DFT results

zinc-blende GaSb (F-43m) by PET-MAD-S 1.6 (machine-learned potential) -> longitudinal wave velocity of the polycrystalline aggregate 3.976 km/s, transverse acoustic velocity v_T in polycrystalline form 2.284 km/s, θ_D from elastic constants 246.1 K; vs experiment: longitudinal speed of sound = 4.3 km/s, transverse speed of sound = 2.52 km/s, Debye temperature = 267 K (sphalerite, 298 K)
AsGa10P8Sb (Pm) by MACE-MPA-0 (machine-learned potential) -> longitudinal wave velocity of the polycrystalline aggregate 5.381 km/s, transverse acoustic velocity v_T in polycrystalline form 2.975 km/s, θ_D from elastic constants 352.6 K
AlAs2B4Sb3 (Imm2) by PET-OMAD-S (machine-learned potential) -> longitudinal wave velocity of the polycrystalline aggregate 5.711 km/s, transverse acoustic velocity v_T in polycrystalline form 3.342 km/s, θ_D from elastic constants 422.6 K
cubic cadmium selenide (F-43m) by bond-order (force field) -> longitudinal wave velocity of the polycrystalline aggregate 3.661 km/s, transverse acoustic velocity v_T in polycrystalline form 1.793 km/s, θ_D from elastic constants 198.4 K; vs experiment: CdSe (P63mc): longitudinal speed of sound = 3.57 km/s (single crystal, low temperature, resonant Brillouin scattering), transverse speed of sound = 1.54 km/s (300 K), Debye temperature = 181 K